Calculated properties

Q: What does r2SCAN+rVV10 give for HfLaSbO6 in #149?
A: The volume is 14 Å³ per atom.

Q: What does r²SCAN give for Ni3CoGe4 in #11?
A: The volume is 13 Å³ per atom.

Q: What does r²SCAN give for Nb16ScBi15O64 in #1?
A: The volume is 14 Å³ per atom.

Q: What does r²SCAN give for K2ZnSnSe4 in I-42m?
A: The volume is 28 Å³ per atom.

Q: What does r²SCAN give for RuMg31C48 in #8?
A: The volume is 11 Å³ per atom.

Q: What does r²SCAN give for AlFe6Si in #123?
A: The volume is 12 Å³ per atom.

Task: estimate the r2SCAN0 result for Zn8HfTi7F48 in R-3.
Answer: volume 13 Å³ per atom

Q: What does r²SCAN give for Ge64F in #215 (treated as non-magnetic)?
A: The volume is 23 Å³ per atom.

Q: What does HSE give for BaTaO2N in P4/mmm?
A: The volume is 14 Å³ per atom.

Q: What does r²SCAN give for Ti3ZrN in #8?
A: The volume is 16 Å³ per atom.

Q: What does HSE06+D3 give for SnTiPb18O22 in #79 (treated as non-magnetic)?
A: The volume is 18 Å³ per atom.

Q: What does r²SCAN give for Sc2Ir3Al in Cmmm?
A: The volume is 15 Å³ per atom.

Task: estimate the r2SCAN+rVV10 result for Mg2Al2Se3S2 in P-3m1.
Answer: volume 22 Å³ per atom

Task: estimate the r²SCAN result for CoYSi in #129.
Answer: volume 18 Å³ per atom

Task: estimate the r²SCAN result for Ca2Ga2GeO7 in P21.
Answer: volume 13 Å³ per atom

Task: estimate the HSEsol result for Ag16LaCa7Te16 in #164.
Answer: volume 27 Å³ per atom

Task: estimate the r²SCAN result for Ir5TiMg2B2 in #127.
Answer: volume 13 Å³ per atom

Q: What does r²SCAN give for Ta4Nb3Mo2 in P-1?
A: The volume is 17 Å³ per atom.

Task: estimate the r2SCAN+rVV10 result for AgCuZnSnTe4 in I-4.
Answer: volume 30 Å³ per atom

Task: estimate the r²SCAN result for Fe3Ti5 in #229.
Answer: volume 15 Å³ per atom

Task: estimate the r²SCAN result for TlAsO2 in Cc.
Answer: volume 20 Å³ per atom

Task: estimate the HSEsol result for In8As8OS31 in #1.
Answer: volume 25 Å³ per atom

Q: What does r²SCAN give for Y6C2N in C2/m (no spin)?
A: The volume is 22 Å³ per atom.

Q: What does r²SCAN give for C15 Fe2Y in #227?
A: The volume is 17 Å³ per atom.